First-principles data

α-quartz SiO$_{2}$ (No. 154), defect pair of carbon substituting for silicon and a native oxygen interstitial, charge +1, spin 1/2, about C1 symmetry, nucleus: Si with 4 O at 1.60 to 1.61 Å, 3.51 Å from the atom with the most spin by r²SCAN on HSE06 geometries (remark: the isotropic part lacks core polarization) -> isotropic ²⁹Si hyperfine coupling a 0.40 MHz, axial ²⁹Si hyperfine coupling b (A∥ = a + 2b) -0.33 MHz
the reaction CoH(PF3)* → Co(PF3)* + H* on Al/Co-terminated CoAl(110) by harmonic transition-state theory on RPBE//rev-vdW-DF2 (remark: a ligand is bound by another atom than usual; the program warned about an electronic state) -> log10 of the forward rate constant in s⁻¹ (200 °C) 13.0, log10 of the forward rate constant in s⁻¹ (300 °C) 13.1, log10 of the forward rate constant in s⁻¹ (400 °C) 13.1
polar o-ZrO$_{2}$ co-doped with cation-site V (12.5%) and anion-site N (6.25%), fully relaxed, single Zr$_{28}$V$_{4}$O$_{60}$N$_{4}$ SQS by GGA-PBEsol (remark: a more distorted form of the stress-free polar phase is lower) -> mean static permittivity (at fixed strain) 31.0, static permittivity along the long axis a (at fixed strain) 22.9, static permittivity along b (at fixed strain) 35.0, static permittivity along the polar axis c (at fixed strain) 35.1
Ti-alloyed polar Pca2₁ ZrO$_{2}$ with Ti on 6.25% of cation sites, (111) film, -3% biaxial strain, Zr$_{30}$Ti$_{2}$O$_{64}$ SQS cell, homogeneous polarization switching with polar and spacer layers interchanged by DFT-LDA (remark: the same calculation in r2SCAN+rVV10 missed its lab check; real films switch at far lower fields) -> intrinsic coercive field from the path's steepest slope (forward) 10.7 MV/cm, intrinsic coercive field from the path's steepest slope (backward) 10.7 MV/cm